| Crystal | Space group | Theory | Result |
|---|---|---|---|
| tetragonal Cs2PuI2Cl4 | I4/mmm, #139 | r2SCAN+rVV10 | heat of formation -2.03 eV/atom |
| trigonal LaScMoO6 | P312, #149 | r²SCAN | mean Bader effective charge Q_B of La 2.30 e; mean Bader effective charge Q_B of Sc 2.09 e; mean Bader effective charge Q_B of Mo 2.89 e; mean Bader effective charge Q_B of O -1.21 e |
| orthorhombic Ca2Co3Ir2B4 | Fmmm, #69 | r²SCAN | PDOS(E_F) of calcium 3d orbitals per eV per atom of Ca 0.17; PDOS(E_F) of cobalt 3d orbitals per eV per atom of Co 0.72; PDOS(E_F) of iridium 5d orbitals per eV per atom of Ir 0.58; PDOS(E_F) of boron 2p orbitals per eV per atom of B 0.33 |
| monoclinic BaCoSbO5 | C2/c, #15 | r2SCAN+U | VB1–VB2 splitting in the spin channel of the VBM 0.00 eV |